Computed values

Compound, Theory, Remark, Result
amorphous Sb33Ge31Te36, r²SCAN+rVV10, a learned potential made the glass, volumetric mass density 5.754 g/cm^3; E 30.9 GPa; mean coordination number 3.04; average bond length 2.744 Å; formation energy relative to the pure elements 0.0840 eV per atom
a-Mg0.5Si0.5O0.75N0.5, r²SCAN+rVV10, a learned potential made the glass, volumetric mass density 2.893 g/cm^3; E 138 GPa; average cation coordination number 4.34; average bond length 1.890 Å; formation energy relative to the pure elements -2.21 eV per atom
amorphous 59.6TiO2·17La2O3·23.4GeO2, r²SCAN+rVV10, a learned potential made the glass, volumetric mass density 4.763 g/cm^3; E 92.0 GPa; average cation coordination number 5.87; average bond length 2.131 Å; formation energy relative to the pure elements -3.15 eV per atom
amorphous Si95Zr5 oxynitride with 25% N, r²SCAN with HSE06's shift, a learned potential made the glass, calculated Tauc gap 4.88 eV; RI at 633 nm 1.624
a-Ge36As15Se44S5, r²SCAN+rVV10, a learned potential made the glass, volumetric mass density 4.475 g/cm^3; E 25.8 GPa; mean coordination number 2.86; average bond length 2.424 Å; formation energy relative to the pure elements -0.119 eV per atom
amorphous Ti60Zr25Al15 oxide, r²SCAN with HSE06's shift, a learned potential made the glass, calculated Tauc gap 4.16 eV; RI at 633 nm 2.269
amorphous 37Al2O3·32.9HfO2·30.1ZrO2, r²SCAN+rVV10, a learned potential made the glass, volumetric mass density 5.487 g/cm^3; E 150 GPa; average cation coordination number 5.45; average bond length 1.976 Å; formation energy relative to the pure elements -3.45 eV per atom
amorphous 81.8Ta2O5·18.2SiO2, r²SCAN+rVV10, a learned potential made the glass, volumetric mass density 6.895 g/cm^3; E 90.0 GPa; average cation coordination number 5.41; average bond length 1.924 Å; formation energy relative to the pure elements -3.01 eV per atom
amorphous 95.3SiO2·4.7Al2O3, DFT (r2SCAN), a learned potential made the glass, calculated Eg (with band tails) 5.21 eV
a-Ge17Sb45Se38, r²SCAN with HSE06's shift, a learned potential made the glass, RI at 1550 nm 4.597
amorphous 88HfO2·12MgO, DFT (r2SCAN), a learned potential made the glass, static relative permittivity 18.3
amorphous Hf53Pb19Ge17Zr11 oxide, r²SCAN+rVV10, a learned potential made the glass, volumetric mass density 7.925 g/cm^3; E 101 GPa; average cation coordination number 5.96; average bond length 2.148 Å; formation energy relative to the pure elements -3.03 eV per atom
amorphous 64.9TiO2·24.3Nb2O5·10.8Ta2O5, r²SCAN+rVV10, a learned potential made the glass, volumetric mass density 4.825 g/cm^3; E 95.2 GPa; average cation coordination number 5.62; average bond length 1.953 Å; formation energy relative to the pure elements -3.07 eV per atom
a-Si11.5As48Te19Se21.5, hybrid DFT (HSE06), a learned potential made the glass, calculated electronic band gap ignoring tail states 1.79 eV
a-Si0.59B0.21Al0.2O1.032N0.508, r²SCAN+rVV10, a learned potential made the glass, volumetric mass density 2.546 g/cm^3; E 111 GPa; average cation coordination number 3.76; average bond length 1.652 Å; formation energy relative to the pure elements -2.21 eV per atom
amorphous 84HfO2·16WO3, r²SCAN+rVV10, a learned potential made the glass, volumetric mass density 8.503 g/cm^3; E 111 GPa; average cation coordination number 6.16; average bond length 2.068 Å; formation energy relative to the pure elements -3.40 eV per atom
amorphous 53.8Y2O3·46.2BaO, DFT (r2SCAN), a learned potential made the glass, static relative permittivity 17.0
a-Si0.95Al0.05O0.734N0.827, DFT (r2SCAN), a learned potential made the glass, static relative permittivity 6.43
amorphous Ge29As27Se44, hybrid DFT (HSE06), a learned potential made the glass, calculated electronic band gap ignoring tail states 1.85 eV
a-La0.49Hf0.3Y0.21O1.1N0.367, r²SCAN+rVV10, a learned potential made the glass, volumetric mass density 6.893 g/cm^3; E 94.8 GPa; average cation coordination number 5.93; average bond length 2.342 Å; formation energy relative to the pure elements -3.16 eV per atom
a-La0.8Zr0.2O1.286N0.209, r²SCAN+rVV10, a learned potential made the glass, volumetric mass density 6.026 g/cm^3; E 80.9 GPa; average cation coordination number 6.07; average bond length 2.399 Å; formation energy relative to the pure elements -3.34 eV per atom
a-(Al2O3)0.54(La2O3)0.46, r²SCAN with HSE06's shift, a learned potential made the glass, calculated Tauc gap 5.67 eV; RI at 633 nm 1.873
a-Ge29Si24Sb16Te31, DFT (r2SCAN), a learned potential made the glass, static relative permittivity 26.3
amorphous Sn30Ga29In29Zn12 oxide, r²SCAN+rVV10, a learned potential made the glass, volumetric mass density 6.346 g/cm^3; E 113 GPa; average cation coordination number 5.29; average bond length 2.048 Å; formation energy relative to the pure elements -1.82 eV per atom